According to r2SCAN+rVV10, a top Sr atom (originally bonded to 7 F) carrying 1 en (en = ethylenediamine) on (111) SrF2 (cell area 1.29 nm²) has an atomic charge of Sr from Bader analysis of 1.72 e, a total Bader charge of the ligands of 0.02 e, a displacement of the Sr atom toward the vacuum of 0.09 angstrom, a smallest bond length linking the strontium atom to the surface of 2.50 angstrom and a number of remaining Sr–surface bonds of 7.
At the r²SCAN level, a Sr dopant on a Ca site (Sr_Ca) in fluorite calcium fluoride shows a Bader charge on Sr for defect charge state q = 0 of 1.70 e.